Calculated properties

We ran DFT (PBEsol) on monoclinic Sc2PtSn [P2_1/m] and found that its E_f is -1.00 eV per atom. When chalcopyrite ZnSnSb2 is calculated with WC, the E_f is -0.02 eV per atom.